- the gas-phase dissociation Pd(OH)(dmap)⁻ → Pd(OH) + dmap⁻, dmap: 1-dimethylamino-2-propoxo: ωB97M-V//ωB97X-D3(BJ) (remark: not checked against measurements) dissociation energy at 0 K 2.73 eV
- gas-phase dissociation Zr(SiMe3)(OMe)3⁺ → Zr(OMe)3⁺ + SiMe3: ωB97M-V//ωB97X-D3(BJ) (remark: not checked against measurements) dissociation energy at 0 K 1.57 eV